Computed values

formula; system; functional; remark; valence band maximum below the vacuum level [eV]
CoCl2 (cobalt chloride); two-dimensional structure, -0.75% uniaxial strain along a shortest lattice vector; PW91; -; 6.27
HfZrS4; sheet, +2.4% uniaxial strain along a shortest lattice vector, other dimensions held; DFT (PBEsol); -; 6.35
MnBr2 (manganese bromide); two-dimensional structure; r2SCAN0; -; 8.05
PbZnSe2 (lead zinc selenide); two-dimensional structure, +3% biaxial strain in its plane; PBE0@PBE; doubtful; 6.86